RbTlZn$_{2}$Bi$_{2}$ in P-3m1, trigonal
functional: PET-OMat-S (machine-learned potential)
C44: 10.02 GPa
Poisson's ratio (Voigt–Reuss–Hill average): 0.250
isotropic aggregate V$_{P}$: 2.378 km/s
transverse sound velocity v$_{t}$ of the polycrystalline aggregate: 1.373 km/s
θ$_{D}$ from the mean sound velocity: 139.3 K